formula  space group  system  functional  remark  result
rock salt titanium nitride  -  chromium at the titanium position, 1 in 16  HSE06  -  density of states N(E) averaged over approximately EF ± 0.4 eV 0.281 states/eV per atom; spin polarization P close to the Fermi level -2.54 %; largest single-site spin moment (m_max) 2.486 Bohr magnetons
Ta2PdAl3  P6_3/mmc, hexagonal  -  EAM (force field)  doubtful: it relaxed to a cell whose proportions differ from the given one's by over 8%  bulk modulus B 134 GPa
CaPt2O4  P4_2/mmc, tetragonal  neutral interstitial nitrogen atom, 28-atom cell, from the pure elements  HSE06  doubtful: it includes the strain energy of another functional's geometry  energy of formation 1.0 eV
Ti2ZrMoSe8  -  neutral selenium vacancy (next to 1 Mo and 2 Ti) in a sheet, 24-atom cell  r²SCAN  -  vertical height h between the lowest and highest atoms 3.228 Å; average outward breathing displacement of the defect's nearest neighbours 0.387 Å; maximum host-atom displacement 0.405 Å
Cr4AuGaC2  P-6m2  neutral Ga-on-Cr antisite (site 1 of 2), 32-atom cell  GAM  doubtful  spin polarization P close to the Fermi level 35.48 %; total magnetic moment per cell 15.81 Bohr magnetons; largest single-site spin moment (m_max) 1.821 Bohr magnetons
NiBi2O6  P4_2/mnm, tetragonal  (001) slab, 19.5 Å film  LDA  -  electron work function 5.3 eV
Ga2PBi  I-42d, tetragonal  (110) slab, 10.4 Å film  WC  -  calculated band-gap energy 0.5 eV
Ba2SrSi3O9  R-3m, rhombohedral  -  rigid-ion Morse (force field)  -  elastic stiffness coefficient c44 48.25 GPa; maximum phonon frequency at Γ (simulation cell) 930.9 cm⁻¹; formation energy referenced to the R-3m phases of BaSiO3 and SrSiO3 8.059 meV atom⁻¹; ν (Hill average) 0.298; vL (polycrystal) 6.510 km s⁻¹; shear sound speed (polycrystalline) 3.492 km s⁻¹